Computed values

Compound, Symmetry, Functional, Remark, Enthalpy of formation [eV per atom]
ordered AlSb0.5As0.5, "Pmn2_1, No. 31", DFT (LDA), -, -0.28
Hf2Co, "Fm-3m, No. 225", DFT-PBE, -, -0.10
EuIn2Al2, Imm2, DFT-PBEsol, -, -0.25
ordered CdS0.8Se0.2, "I4/mmm, No. 139", DFT-PBE, -, -0.56
GeBi2Sb2S7, "P3m1, No. 156", rVV10, -, -0.42
Ga3As2Bi, I-4m2, PET-OMAD-S (machine-learned potential), -, -0.15
Fe2BaOS2, "Pmmn, No. 59", SCAN, doubtful: it includes the strain energy of another functional's geometry, -1.49
ZrSr2CN4, "C2/m, No. 12", PET-MAD-S 1.6 (machine-learned potential), -, 0.15